1. Hf2Zr3TaCu2 [I4mm]: PBEsol longitudinal speed of sound in a polycrystal 4.265 km/s, transverse speed of sound in a polycrystal 2.110 km/s, elastic Debye temperature 265.3 K
2. ordered In0.4Al0.6As0.4Sb0.6 [Imm2]: PBEsol longitudinal speed of sound in a polycrystal 4.370 km/s, transverse speed of sound in a polycrystal 2.408 km/s, elastic Debye temperature 261.3 K
3. Si6Sn2CGe3 [Fmm2]: HSE06 longitudinal speed of sound in a polycrystal 5.964 km/s, transverse speed of sound in a polycrystal 3.455 km/s, elastic Debye temperature 409.8 K
4. Hf2GaC [R3m]: PBEsol longitudinal speed of sound in a polycrystal 4.984 km/s, transverse speed of sound in a polycrystal 3.003 km/s, elastic Debye temperature 392.8 K
5. SnGeSi8 [Cm]: PBEsol longitudinal speed of sound in a polycrystal 6.973 km/s, transverse speed of sound in a polycrystal 4.120 km/s, elastic Debye temperature 488.9 K
6. ordered CuGaSe1.5S0.5 [C2]: HSEsol longitudinal speed of sound in a polycrystal 4.764 km/s, transverse speed of sound in a polycrystal 2.526 km/s, elastic Debye temperature 306.7 K
7. MgZr3N [Pm-3m]: PET-OMAD-S (machine-learned potential) longitudinal speed of sound in a polycrystal 5.892 km/s, transverse speed of sound in a polycrystal 3.160 km/s, elastic Debye temperature 401.6 K
8. Mg4CuAg3Sb4 [P-43m]: PBEsol longitudinal speed of sound in a polycrystal 4.079 km/s, transverse speed of sound in a polycrystal 2.023 km/s, elastic Debye temperature 241.9 K
9. CdPtAgAu5 [Immm]: PBEsol longitudinal speed of sound in a polycrystal 3.496 km/s, transverse speed of sound in a polycrystal 1.383 km/s, elastic Debye temperature 181.9 K
10. ordered In0.5Ga0.25Al0.25Sb0.5As0.5 [P1]: PET-OMat-S+D3(BJ) (machine-learned potential) longitudinal speed of sound in a polycrystal 4.129 km/s, transverse speed of sound in a polycrystal 2.277 km/s, elastic Debye temperature 247.3 K
11. W2VC2Si [Amm2]: PBEsol longitudinal speed of sound in a polycrystal 6.182 km/s, transverse speed of sound in a polycrystal 3.224 km/s, elastic Debye temperature 473.6 K
12. NbIrCo4 [F-43m]: PET-OMat-S (machine-learned potential) longitudinal speed of sound in a polycrystal 5.190 km/s, transverse speed of sound in a polycrystal 2.745 km/s, elastic Debye temperature 394.3 K
13. rock-salt GaTe [Fm-3m]: PET-OMAD-S (machine-learned potential) longitudinal speed of sound in a polycrystal 3.548 km/s, transverse speed of sound in a polycrystal 1.786 km/s, elastic Debye temperature 205.8 K; vs measured: GaTe (monoclinic, C2/m): Debye temperature = 158 K
14. Ta2Ni2Ga [Cmmm]: PBEsol longitudinal speed of sound in a polycrystal 4.847 km/s, transverse speed of sound in a polycrystal 2.421 km/s, elastic Debye temperature 336.2 K
15. Sr2MoWO8 [I-4]: PBEsol longitudinal speed of sound in a polycrystal 4.558 km/s, transverse speed of sound in a polycrystal 2.431 km/s, elastic Debye temperature 332.0 K
16. K2NbRuO6 [Fm-3m]: SevenNet-0 (machine-learned potential) longitudinal speed of sound in a polycrystal 7.731 km/s, transverse speed of sound in a polycrystal 4.274 km/s, elastic Debye temperature 606.5 K